Simulation summary

crystal  space group  system  experimental value  method  result
Se  Pm-3m, #221  (111) face, 16.1 Å film  bulk Se (hexagonal, P3121): band gap = 1.79 eV (polycrystal, 298 K, indirect, from fit to absorption edge, photovoltaic absorption edge)  DFT-PBEsol  computed band gap 0.00 eV
CaAl2Te4  P4/nbm  -  -  DFT (r2SCAN)  average volume per atom 32.1 Å³/atom
famatinite Cu3SbS4  I-42m, #121  lead incorporated on the copper sublattice (site 2 of 2), 1 in 12  -  DFT-PBEsol  electronic density of states near the Fermi level (within about 0.4 eV) 0.403 states/eV per atom
La4RuGa2  P1  -  -  OFR2  electronic density of states near the Fermi level (within about 0.4 eV) 0.854 states/eV per atom